FeScF6 (space group #148) was studied in r²SCAN (remark: doubtful), where its hole conductivity effective mass (directional harmonic mean) equals 1.894 mₑ.

Within PET-OMat-S+D3(BJ) (machine-learned potential), Ca2SbN3 (space group #15) is found to have an atomic volume of 15.9 Å³/atom.

chalcopyrite CuBSe2 (space group I-42d) was studied in MACE-MPA-0 (machine-learned potential), where its formation enthalpy equals -0.13 eV/atom.

GeSi5C6 (space group #156) was studied in MVS, where its theoretical E_g (direct) equals 3.623 eV.

RbLiMoO4 (space group #82) was studied in r²SCAN, where its atomic volume equals 18.5 Å³/atom.

Within r²SCAN, BaIn2Sb (space group P4mm) is found to have an a-axis length of 4.594 angstrom, a unit-cell parameter c of 6.444 angstrom, a density of 5.967 g/cc and a ⟨d_NN⟩ of 3.227 angstrom.

Ga5B3Sb8 (space group #160) was studied in r²SCAN, where its density equals 5.689 g/cc, its ⟨d_NN⟩ equals 2.446 angstrom, its a-axis length equals 4.104 angstrom, its unit-cell parameter c equals 81.33 angstrom and its mean first-shell distance at the Sb site equals 2.508 angstrom.

Within PET-OMat-S (machine-learned potential), MgZn4S4Se (space group Imm2) (remark: without LO-TO splitting) is found to have an ω_max(Γ) of 385 1/cm.

YFe2Ga2C (space group #123) (+1.5% equibiaxial strain in (001)) was studied in r²SCAN, where its average DOS within approximately ±0.2 eV of the Fermi level equals 0.537 states/eV per atom, its E_strained − E_unstrained equals 7.591 meV atom⁻¹ and its mean biaxial stress (tension positive) equals 5.803 GPa.

Within HSE06, Mg3CdHg2Se2Te4 (space group P1) is found to have a frequency of the highest optical mode at Γ in the computed cell of 276.4 1/cm and a mixing energy relative to Cd2HgSeTe2 and Mg2HgSeTe2 in the Cm structure of -2.789 meV atom⁻¹.

RbYSeTe (space group R3m) was studied in SevenNet-0 (machine-learned potential) (remark: without LO-TO splitting), where its ω_max(Γ) equals 169 1/cm.

In experiments on Ni2B (I4/mcm) at ambient pressure, the band gap is 0 eV (metallic, no gap). Ni2B (space group #140) (under an applied pressure of 1.5 GPa) was studied in HSE06, where its theoretical bandgap equals 0.00 eV.

Within r²SCAN, BaMg2O3 (space group #71) is found to have a maximum distance from Mg to its first-shell neighbors of 2.104 angstrom.

Within rev-vdW-DF2, Au2CdHfSe2Te2 (space group #42) (remark: doubtful: it includes the strain energy of another functional's geometry) is found to have a formation enthalpy of -0.28 eV/atom.

Within HSE06, ordered Mg0.5Hg0.5Te (space group #31) (under an applied pressure of 1 GPa) is found to have a theoretical bandgap of 1.39 eV.

Within RPA@r2SCAN, CaAgPO4 (space group I-4) is found to have a formation enthalpy of -2.30 eV/atom.

Y2GeO5 (space group #36) (-1% equibiaxial strain in (001)) was studied in r²SCAN (remark: without LO-TO splitting), where its ω_max(Γ) equals 853 1/cm.

WPtS2Se2 (space group #12) was studied in rVV10, where its K_0 equals 47 GPa.

Within MACE-MPA-0 (machine-learned potential), Rh3CuAl2 (space group #123) is found to have an elastic stiffness coefficient c44 of 117.6 GPa, an isotropic Poisson ratio (VRH) of 0.282, a v_L (polycrystal) of 6.009 km/s, an isotropic aggregate V_S of 3.309 km/s and a Debye temperature (elastic) of 462.4 K.

Within PBEsol, TeO3 (space group #52) is found to have a lowest zone-center optical phonon frequency (negative if imaginary) of 48.01 1/cm, an average κ_L at 300 K of 17.75 W/(m·K) and a κ_l,avg (300 K, no isotope scattering) of 18.13 W/(m·K).

Within BEEF-vdW, Mg2CuGaTe4 (space group I-42m) is found to have a hole conductivity effective mass (directional harmonic mean) of 0.350 mₑ.

FrTl2NbS4 (space group #121) (uniaxially strained by -1.6% along [110]) was studied in r²SCAN, where its E_strained − E_unstrained equals 0.098 meV atom⁻¹ and its σ_uniaxial (tensile > 0) equals -0.062 GPa.

RbZnAs (space group #187) was studied in PBEsol, where its lowest zone-center optical phonon frequency (negative if imaginary) equals 70.65 1/cm.

Ta2WN3 (space group R32) was studied in WC, where its average DOS within approximately ±0.4 eV of the Fermi level equals 0.349 states/eV per atom.